DFT results

compound	symmetry	case	functional	result
WHfSe4	Cm	two-dimensional crystal, 2L	rev-vdW-DF2	cleavage energy Ecl 0.38 J/m²
trigonal Te	-	+1% biaxial strain in the (0001) plane	PBE+D3(BJ)	calculated energy gap between occupied and unoccupied states 0.061 eV
Pd3Ni	C2/c	-	PBEsol	mean density of states in a window of roughly ±0.2 eV centred on EF 1.587 states/eV per atom; electron spin polarization in an energy window around EF -64.40 %; largest local spin magnetic moment μ_spin 0.988 Bohr magnetons
Cd3S2Se	I4/mmm	substitutional arsenic impurity at the sulfur site (As_S), 25% As-doped	PBEsol	mean density of states in a window of roughly ±0.4 eV centred on EF 0.324 states/eV per atom